| Formula | Case | Theory | Shortest bond from adsorbate Ti to surface Si [Å] | Shortest bond from adsorbate Ti to surface Ti [Å] | Ti-Cl bond length within the adsorbate [Å] |
|---|---|---|---|---|---|
| TiCl adsorbed on the Si-terminated C54-TiSi₂(111) surface precovered with 8.8 Si atoms/nm² | 1.36 nm² cell | rev-vdW-DF2 | 2.47 | 3.21 | 2.22 |